{"compound": "Hf2Au(001) slab", "space_group": "#139", "system": "slab thickness = 11.6 Å", "method": "PBEsol", "density of states within about 0.2 eV of the Fermi level [states/eV per atom]": 1.399}
{"compound": "β-trisilicon tetranitride(0001) slab", "space_group": "#176", "system": "slab thickness = 7.3 Å", "method": "PBEsol", "theoretical band gap [eV]": 1.9, "observed": "bulk Si3N4 (γ, spinel, Fd-3m): band gap = 5.05 eV (direct)"}
{"compound": "In4GaAlP6", "space_group": "#6", "system": "neutral point defect H_i, pure-element reservoirs, 24-atom supercell", "method": "PET-OMat-S (machine-learned potential)", "formation energy [eV]": 1.1}
{"compound": "NbWCr2N2(100) slab", "space_group": "#129", "system": "slab thickness = 7.5 Å", "method": "r2SCAN", "remark": "doubtful", "density of states within about 0.2 eV of the Fermi level [states/eV per atom]": 0.730}
{"compound": "InScZnO4(11-20) slab", "space_group": "#160", "system": "slab thickness = 5.1 Å", "method": "PBE", "remark": "doubtful: it includes the strain energy of another functional's geometry", "surface energy [J/m²]": 1.2}
{"compound": "Sr2HfTiO6", "space_group": "#87", "method": "PBEsol", "lattice constant a [Å]": 5.600, "lattice constant c [Å]": 8.051, "density [g/cm³]": 6.545, "mean distance to the nearest neighbour [Å]": 2.096, "shortest distance between two atoms [Å]": 1.958}
{"compound": "ordered TiSe0.5S0.5(100) slab", "space_group": "#44", "system": "slab thickness = 8.4 Å", "method": "r2SCAN", "remark": "doubtful: it includes the strain energy of another functional's geometry", "surface energy [J/m²]": 1.4}
{"compound": "ordered Hg0.5Zn0.5Se(11-20) slab", "space_group": "#156", "system": "slab thickness = 8.3 Å", "method": "PBEsol", "ionization energy [eV]": 5.6}
{"compound": "SnOS", "space_group": "#198", "system": "point defect N_O, 1 out of 16", "method": "HSEsol", "theoretical widest gap near the Fermi level [eV]": 0.490, "theoretical gap between filled and empty levels [eV]": 0.490, "net spin moment of the cell [μB]": 1, "largest spin moment on one atom [μB]": 0.702}
{"compound": "Mg2AgLa", "space_group": "#225", "method": "r2SCAN", "density of states within about 0.4 eV of the Fermi level [states/eV per atom]": 0.470, "shear modulus (Hill average) [GPa]": 17.29, "Young's modulus (Hill average) [GPa]": 46.18, "elastic constant C11 [GPa]": 68.75, "elastic constant C12 [GPa]": 35.86, "elastic constant C44 [GPa]": 17.87}
{"compound": "CuAl3", "space_group": "#164", "method": "LDA", "density of states within about 0.4 eV of the Fermi level [states/eV per atom]": 0.313}
{"compound": "TiNbCo4", "space_group": "#216", "system": "neutral point defect v_Co, pure-element reservoirs, 24-atom supercell", "method": "LDA", "formation energy [eV]": 2.3}
{"compound": "SnSTe", "space_group": "#156", "system": "nanosheet, N = 4 layers", "method": "r2SCAN+D3(BJ)", "work function [eV]": 5.6}
{"compound": "indium(II) selenide", "space_group": "#160", "system": "nanosheet, N = 3 layers", "method": "PBE+D3", "ionization energy [eV]": 5.5}
{"compound": "α-Ga2O3", "space_group": "R-3c", "system": "(0001) surface, 9.1 Å film", "method": "r2SCAN", "remark": "doubtful: it includes the strain energy of another functional's geometry", "surface energy [J/m²]": 1.4}
{"compound": "MgAl2S2Se2", "space_group": "#109", "system": "neutral point defect Al_i, pure-element reservoirs, 28-atom supercell", "method": "revPBE", "remark": "doubtful: it includes the strain energy of another functional's geometry", "formation energy [eV]": 3.2}
{"compound": "Sc2SeTe2", "system": "nanosheet", "method": "r2SCAN+rVV10", "theoretical widest gap near the Fermi level [eV]": 0.886, "theoretical gap between filled and empty levels [eV]": 0.886}
{"compound": "HfMoN2", "space_group": "P-6", "method": "MACE-MPA-0 (machine-learned potential)", "shear modulus (Hill average) [GPa]": 60.09, "Young's modulus (Hill average) [GPa]": 166.9, "elastic constant C11 [GPa]": 317.7, "elastic constant C12 [GPa]": 252.3, "elastic constant C13 [GPa]": 174.2, "elastic constant C33 [GPa]": 405.0}
{"compound": "spinel cadmium selenochromite", "space_group": "#227", "system": "point defect Ti_Cr, 25% Ti substitution", "method": "r2SCAN", "lattice constant a [Å]": 10.87, "mean distance from the doped site to its 6 nearest neighbours [Å]": 2.604, "change in volume per atom [%]": 1.708}
{"compound": "ordered InP0.375As0.625", "space_group": "#6", "method": "r2SCAN", "lattice constant a [Å]": 7.384, "lattice constant b [Å]": 4.266, "lattice constant c [Å]": 14.15}
{"compound": "α-germanium(II) sulfide", "system": "nanosheet, N = 3 layers", "method": "rev-vdW-DF2", "mean distance to the nearest neighbour [Å]": 2.440, "height between the outermost atoms [Å]": 13.13, "mean spacing of the layers [Å]": 5.253}
{"compound": "ScNbSi2", "space_group": "#26", "system": "neutral point defect v_Si (next to 3 Nb, 4 Sc and 2 Si), calculated in a cell of 32 atoms", "method": "r2SCAN", "density of states within about 0.4 eV of the Fermi level [states/eV per atom]": 0.440}
{"compound": "Ru2GaP(100) slab", "space_group": "#4", "system": "slab thickness = 14.1 Å", "method": "PBE", "work function [eV]": 4.6}
{"compound": "alpha-aluminum(III) oxide", "space_group": "#167", "system": "neutral point defect O_i, 40-atom host supercell, O-rich regime", "method": "SevenNet-l3i5 (machine-learned potential)", "formation energy [eV]": 3.7}